{"compound": "FeRh₄Zn₂Si", "space_group": "No. 123", "method": "DFT (r2SCAN)", "electrons per atom (filled shells, Fe 3d)": 6.4, "band centre from the Fermi level (filled shells, Fe 3d) [eV]": -3.92, "electrons per atom (filled shells, Rh 4d)": 8.6, "band centre from the Fermi level (filled shells, Rh 4d) [eV]": -2.91, "electrons per atom (filled shells, Zn 3d)": 10, "band centre from the Fermi level (filled shells, Zn 3d) [eV]": -7.38}
{"compound": "Na₃ZnH₅", "space_group": "No. 140", "method": "DFT (r2SCAN)", "electrons per atom (filled shells, Zn 3d)": 10, "band centre from the valence band top (filled shells, Zn 3d) [eV]": -5.93, "electrons per atom (filled shells, H 1s)": 1.6, "band centre from the valence band top (filled shells, H 1s) [eV]": -2.07}
{"compound": "C₅H₂N₄", "space_group": "No. 29", "method": "r²SCAN+rVV10", "electrons per atom (filled shells, C 2p)": 2.3, "band centre from the valence band top (filled shells, C 2p) [eV]": -5.18, "electrons per atom (filled shells, H 1s)": 0.4, "band centre from the valence band top (filled shells, H 1s) [eV]": -7.96, "electrons per atom (filled shells, N 2p)": 3.6, "band centre from the valence band top (filled shells, N 2p) [eV]": -3.88}
{"compound": "Zr3RhIr2Ga3", "space_group": "P-62m", "method": "DFT (r2SCAN)", "electrons per atom (filled shells, Ga 4s)": 1.1, "band centre from the Fermi level (filled shells, Ga 4s) [eV]": -7.02, "electrons per atom (filled shells, Ga 4p)": 2.3, "band centre from the Fermi level (filled shells, Ga 4p) [eV]": -3.08}
{"compound": "CaYRh₂As₂", "space_group": "No. 164", "method": "DFT (r2SCAN)", "electrons per atom (filled shells, As 4p)": 3.9, "band centre from the Fermi level (filled shells, As 4p) [eV]": -3.62}
{"compound": "Hf₂SnB", "space_group": "No. 166", "method": "DFT (r2SCAN)", "electrons per atom (filled shells, Hf 5d)": 2.9, "band centre from the Fermi level (filled shells, Hf 5d) [eV]": -2.30, "electrons per atom (filled shells, Sn 5s)": 1.4, "band centre from the Fermi level (filled shells, Sn 5s) [eV]": -7.36, "electrons per atom (filled shells, Sn 5p)": 2.8, "band centre from the Fermi level (filled shells, Sn 5p) [eV]": -2.65}
{"compound": "ScAlCO", "space_group": "No. 186", "method": "DFT (r2SCAN)", "electrons per atom (filled shells, Sc 3d)": 1.5, "band centre from the valence band top (filled shells, Sc 3d) [eV]": -3.71, "electrons per atom (filled shells, Al 3p)": 1.4, "band centre from the valence band top (filled shells, Al 3p) [eV]": -5.65, "electrons per atom (filled shells, C 2p)": 3.8, "band centre from the valence band top (filled shells, C 2p) [eV]": -2.17}
{"compound": "K₄Br₃Cl", "space_group": "No. 65", "method": "r²SCAN+rVV10", "electrons per atom (filled shells, K 3p)": 6.0, "band centre from the valence band top (filled shells, K 3p) [eV]": -11.40, "electrons per atom (filled shells, Br 4p)": 5.8, "band centre from the valence band top (filled shells, Br 4p) [eV]": -0.51, "electrons per atom (filled shells, Cl 3p)": 5.8, "band centre from the valence band top (filled shells, Cl 3p) [eV]": -0.91}
{"compound": "Ce₆Mg₂₃As", "space_group": "No. 225", "method": "DFT (r2SCAN)", "electrons per atom (filled shells, As 4p)": 3.7, "band centre from the Fermi level (filled shells, As 4p) [eV]": -2.65}
{"compound": "TaPt₈", "space_group": "No. 139", "method": "DFT (r2SCAN)", "electrons per atom (filled shells, Ta 5d)": 3.7, "band centre from the Fermi level (filled shells, Ta 5d) [eV]": -4.12, "electrons per atom (filled shells, Pt 5d)": 8.9, "band centre from the Fermi level (filled shells, Pt 5d) [eV]": -3.61}
{"compound": "La₃SnS₆", "space_group": "No. 36", "method": "r²SCAN+rVV10", "electrons per atom (filled shells, La 5d)": 1.7, "electrons per atom (filled shells, La 4f)": 0.2, "band centre from the Fermi level (filled shells, La 4f) [eV]": -2.25, "electrons per atom (filled shells, Sn 5s)": 1.5, "band centre from the Fermi level (filled shells, Sn 5s) [eV]": -7.15, "electrons per atom (filled shells, Sn 5p)": 1.8}
{"compound": "La₇AuBr₁₂", "space_group": "No. 2", "method": "r²SCAN+rVV10", "electrons per atom (filled shells, La 5d)": 1.9, "band centre from the valence band top (filled shells, La 5d) [eV]": -3.11, "electrons per atom (filled shells, La 4f)": 0.2, "band centre from the valence band top (filled shells, La 4f) [eV]": -3.07, "electrons per atom (filled shells, Au 5d)": 9.3, "band centre from the valence band top (filled shells, Au 5d) [eV]": -5.20}